DFT results

With HSE, we obtain for the (001) surface of Sr2SnS3 (space group C2/c) (7.9 Å film) a computed direct band gap of 2.730 eV.

Calculations on the (100) surface of MgAg2GeO4 (space group I-4) (7.5 Å film) with HSE12s yield a computed direct band gap of 2.303 eV.